Calculated properties

| Compound | Symmetry | Case | Method | Nearest-neighbor distance of Ca at the dislocation core, charge state -1 [Å] | net atomic charge of Ca at the dislocation core from Löwdin population analysis, charge state -1 [e] | Distance of the lowest-energy site from the dislocation core centre, charge state -1 [Å] | ΔV/V (Voronoi) of its most favorable site in the clean core (q = -1) [%] |
|---|---|---|---|---|---|---|---|
| gallium mononitride (GaN) | #186 | Ga-site Ca at an a+c mixed threading dislocation (TMD), Burgers vector 1/3⟨11-23⟩, line along [0001], glide plane (1-100), lowest core structure found, one defect per 10.4 Å of line | DFT (r2SCAN) | 2.32 | 1.81 | 3.7 | 16.0 |